Simulation summary

Within r2SCAN, Al2AsSb (Aem2, no. 39) is found to have a formation energy of -0.42 eV per atom.
Within PBEsol, Li2Pb2Se3 (C2/m, no. 12) is found to have a formation energy of -0.78 eV per atom.